Computed values

* Hf2FeIr2CoGa2 (P-4m2), neutral Co vacancy, 32-atom cell: N12 largest single-site spin moment (m_max) 0.842 μB
* Mg3CdPdPtCu6 (R3m): PET-OMat-S (machine-learned potential) cell volume per atom 15.2 A^3/atom
* rhombohedral Al8NbHf3 (R3m), neutral missing Al atom (site 2 of 4), 48-site supercell: SG4 DOS within ~0.4 eV of E_F 0.379 states/eV per atom
* Sn3PtS6Te2 (Cm), neutral Te vacancy (next to 1 Pt and 2 Sn), 24-atom cell: B1WC calculated max. energy gap near E_F 0.820 eV, calculated E_LUMO − E_HOMO 0.820 eV
* orthorhombic W3SiO8 (Immm): DFT-PBEsol (remark: doubtful: the cell and its end members may not have kept one structure) enthalpy of mixing ΔH_mix from the P42/mnm end members SiO2 and WO2 75.02 meV atom⁻¹
* tetragonal Mn6SiGe (P4/mmm): DFT (r2SCAN) (remark: doubtful: the cells may be in different spin or electronic states, so their differences needn't come from the stated change) cell volume per atom 12.5 A^3/atom
* (110)-oriented tetragonal Zn2AuLa3 surface (P4/mmm), thickness t = 5.3 Å: DFT-PBEsol DOS within ~0.2 eV of E_F 1.541 states/eV per atom
* tetragonal Ni3CoFe (I4mm): DFT (LDA) net magnetization 1.15 μB/atom
* IrO3 (R-3c): MS-PBEl (remark: doubtful: it includes the strain energy of another functional's geometry) formation enthalpy -0.34 eV per atom
* Ag2CdSiS4 (Pmn21), Cu substituting for Cd, 1 in 4: PET-OMat-S (machine-learned potential) substitution energy 1.05 eV
* rhombohedral SnNiSb (R-3m): DFT (r2SCAN) DOS within ~0.4 eV of E_F 0.479 states/eV per atom
* (110)-oriented monoclinic Al3Ru5Ti2 surface (P2/m), thickness t = 5.5 Å: HISS WF 3.67 eV